Calculations on Ni₂Au₃CuSn₆ intermetallic (P3̄1c, no. 163) (4 GPa) with PBEsol yield a density of states N(E) averaged over approximately E_F ± 0.4 eV of 0.376 states/eV per atom.
With SOGGA, we obtain for W₆Mo₃Cr₃C₇N₅ (P1, no. 1) (+1% isotropic strain within the (001) plane) a density of states N(E) averaged over approximately E_F ± 0.4 eV of 0.347 states/eV per atom.
With r²SCAN, we obtain for PuGa intermetallic (I4/mmm, no. 139) a density of states N(E) averaged over approximately E_F ± 0.4 eV of 1.533 states/eV per atom, a near-E_F spin polarization of 70.75 % and a maximum site-projected spin moment of 5.175 μ_B.
Calculations on Zr₂Zn₃Ga intermetallic (Fmmm, no. 69) with TASK yield a density of states N(E) averaged over approximately E_F ± 0.4 eV of 0.415 states/eV per atom.
Calculations on BaCaCo₂O₈ (barium calcium cobalt oxide) (C2, no. 5) with PBEsol yield a density of states N(E) averaged over approximately E_F ± 0.4 eV of 0.428 states/eV per atom, a near-E_F spin polarization of -76.12 % and a maximum site-projected spin moment of 0.650 μ_B.
With r²SCAN, we obtain for La₄AgS₇ (lanthanum silver sulfide) (C2/m, no. 12) a density of states N(E) averaged over approximately E_F ± 0.4 eV of 0.057 states/eV per atom.
Calculations on HfZrSn₂As₂ (hafnium zirconium tin arsenide) (P4mm, no. 99) with OFR2 yield a density of states N(E) averaged over approximately E_F ± 0.4 eV of 0.439 states/eV per atom.
Calculations on Zr2Si (Pnma) (+2.4% biaxial strain in the (001) plane) with PBEsol yield a density of states N(E) averaged over approximately E_F ± 0.4 eV of 0.967 states/eV per atom, an energy relative to the unstrained structure of 12.15 meV/atom and an average in-plane stress (tensile positive) of 4.439 GPa.
Calculations on Ta₆Co₅Cu intermetallic (Immm, no. 71) with r²SCAN yield a density of states N(E) averaged over approximately E_F ± 0.4 eV of 0.443 states/eV per atom, a near-E_F spin polarization of 32.49 % and a maximum site-projected spin moment of 1.646 μ_B.
Calculations on ordered Sc₄.₅In₁.₅N (P3̄m1, no. 164) with HSE06 yield a density of states N(E) averaged over approximately E_F ± 0.4 eV of 0.685 states/eV per atom.
With TASK, we obtain for Co₆PtGe₄ (cobalt platinum germanide) (P3m1, no. 156) (-3% isotropic strain within the (0001) plane) a density of states N(E) averaged over approximately E_F ± 0.4 eV of 0.747 states/eV per atom, a near-E_F spin polarization of -55.21 % and a maximum site-projected spin moment of 1.922 μ_B.
With BEEF-vdW, we obtain for LuAu₂ intermetallic (Cmmm, no. 65) (at the lattice parameters of UAu₂) a density of states N(E) averaged over approximately E_F ± 0.4 eV of 0.631 states/eV per atom.
Calculations on Cu2ZnGeSTe3 (Amm2) (at 3 GPa) with PBEsol yield a density of states N(E) averaged over approximately E_F ± 0.4 eV of 0.308 states/eV per atom.
Calculations on InGaAlSb₃ (indium gallium aluminum antimonide) (Pm, no. 6) with r²SCAN yield a density of states N(E) averaged over approximately E_F ± 0.4 eV of 0.436 states/eV per atom.
Calculations on Cd₃HfRh₈ intermetallic (P3m1, no. 156) (at the lattice parameters of Mg₃HfRh₈) with MS-B86bl yield a density of states N(E) averaged over approximately E_F ± 0.4 eV of 0.710 states/eV per atom.
Calculations on Ta₂Nb₂SiC₂ (R3m, no. 160) (R3m atomic arrangement with 43% mixed pairs) with PBEsol yield a density of states N(E) averaged over approximately E_F ± 0.4 eV of 0.610 states/eV per atom.
With r²SCAN, we obtain for RuNi₂Pt₂Pd intermetallic (I4̄m2, no. 119) a density of states N(E) averaged over approximately E_F ± 0.4 eV of 1.203 states/eV per atom, a near-E_F spin polarization of -30.67 % and a maximum site-projected spin moment of 0.787 μ_B.
With rVV10, we obtain for Nb₂MoReSe₈ (niobium molybdenum rhenium selenide) (P3m1, no. 156) (at the lattice parameters of Nb₂MoReS₈) a density of states N(E) averaged over approximately E_F ± 0.4 eV of 0.572 states/eV per atom, a near-E_F spin polarization of 5.10 % and a maximum site-projected spin moment of 0.265 μ_B.
With rVV10, we obtain for CsCl-type CoSi (non-spin-polarized) a density of states N(E) averaged over approximately E_F ± 0.4 eV of 0.942 states/eV per atom and a relative energy (reference: run with ferromagnetic initial moments) of 25.46 meV per Co atom.
Calculations on In₅AlN₃As₃ (P3m1, no. 156) with HSE06 yield a density of states N(E) averaged over approximately E_F ± 0.4 eV of 0.109 states/eV per atom.
With r²SCAN, we obtain for Cu₃GeS₄ (Pmn2₁, no. 31) (at the lattice parameters of Ag₃GeS₄) a density of states N(E) averaged over approximately E_F ± 0.4 eV of 0.726 states/eV per atom.
Calculations on Mg2In4AlZnSn4 (I222) (-0.5% biaxial strain in the (010) plane) with r²SCAN (remark: doubtful) yield a density of states N(E) averaged over approximately E_F ± 0.4 eV of 0.335 states/eV per atom.
With AM05, we obtain for LaAuZn intermetallic (Pnma, no. 62) a density of states N(E) averaged over approximately E_F ± 0.4 eV of 0.710 states/eV per atom.
With PBEsol, we obtain for Sc₂CrIr₉ intermetallic (P4/mmm, no. 123) a density of states N(E) averaged over approximately E_F ± 0.4 eV of 0.824 states/eV per atom, a near-E_F spin polarization of 1.96 % and a maximum site-projected spin moment of 0.326 μ_B.